First-principles data

Q: What does G0W0 with the Bethe-Salpeter equation (from r2SCAN) give for C₁₆H₂₀B₂N₂ in P1̄, triclinic (remark: estimated for the indirect exciton, with the direct one at 3.28 eV)?
A: The computed G0W0+BSE optical gap is 3.08 eV.

Task: estimate the r²SCAN result for the CmO₂(331) surface in Fm3̄m, cubic.
Answer: surface energy σ 1.10 J m⁻²

Task: estimate the r2SCAN with the coupling to phonons result for magnesium gallium silicide (Mg₆GaSi₂) in P3̄m1, trigonal (spin-orbit: if heavy).
Answer: γ (r2SCAN, with SOC correction if any) 6.06 mJ/(mol K²)

Q: What does r2SCAN, Reuss's bound at 300 K give for HoBO₃ in R3̄c, rhombohedral?
A: The BR (300 K, r2SCAN) is 147.5 GPa.